At the r²SCAN+rVV10 level, MgSb5 (C2/m) shows a ΔH_f of -0.06 eV atom⁻¹.
According to r²SCAN+rVV10, Cs4HgP2 (R-3m) has an elastic shear modulus of 6 GPa and a Young's modulus of elasticity of 17 GPa.
According to DFT-r2SCAN, Ag3Co3Y (P2_1/m) has a theoretical band gap of 0.00 eV.
According to r²SCAN+U, CoLa2SrO6 (P2/m) has a net magnetic moment μ of 0.00 μ_B/atom.
According to r²SCAN+rVV10, Sc3Si4Bi3 (P4/mmm) has a ΔH_f of -0.28 eV atom⁻¹.
At the r²SCAN+U level, Fe2Co3Ca3O12 (Pm) shows an average volume per atom of 10.2 A^3/atom.
According to DFT-r2SCAN, the (210) surface of beta-FeB (Pnma) has a vacuum work function of 5.03 eV. Experimentally, FeB (Pnma) has a work function of 3.6 eV.
At the DFT-r2SCAN level, GaSi (P-3m1) shows a net magnetic moment μ of 0.00 μ_B/atom.
According to r²SCAN+U, Mn3MgO4 (P6_3mc) has a magnetisation μ₀M with spins free to rotate of 0.00 T and a net magnetisation per magnetic atom with non-collinear spins allowed of 0.00 Bohr magnetons.
According to HSE06 with spin-orbit coupling, Bi2Au3Cs3 (Cmce) has an E_g (HSE06+SOC) of 1.54 eV, a valence-band-edge spin splitting calculated with HSE06 of 0.000 meV, a VBM k-linear spin-splitting strength (HSE06+SOC) of 0.00 eV Å, a Rashba contribution to the spin texture at the valence band edge (HSE06) of 0.00 %, a HSE06 spin-splitting energy ΔE at the CBM of 0.000 meV and a HSE06 k-linear spin-splitting coefficient at the CBM of 0.00 eV Å.
At the DFT-r2SCAN level, PtNi3Fe4Si16 (P4/mmm) shows a net magnetic moment μ of 0.00 μ_B/atom.
At the DFT-r2SCAN level, Ti3CrC (P2/m) shows an average volume per atom of 13.8 A^3/atom.
According to r²SCAN+rVV10, VSiAs (Pnma) has a ΔH_f of -0.44 eV atom⁻¹.
At the r²SCAN+rVV10 level, Mg3O5Te (P6_3mc) shows a ΔH_f of -2.14 eV atom⁻¹.
At the r²SCAN+rVV10 level, CuPt4Sb3 (Ibam) shows a ΔH_f of -0.24 eV atom⁻¹.
According to DFT-r2SCAN, MnLiSi (P4/nmm) has a ΔH_f of -0.19 eV atom⁻¹.